face-centered cubic zirconium, (001) surface, 6.8 Å thick by PBE -> average nearest-neighbor distance 3.102 Å, film thickness t from the outermost nuclear positions 4.239 Å, separation of the closest pair of atoms 3.102 Å
In6SbAs2P3 [P31m], (10-10) surface, 19.5 Å film by r2SCAN -> average nearest-neighbor distance 2.584 Å, film thickness t from the outermost nuclear positions 17.87 Å, separation of the closest pair of atoms 2.491 Å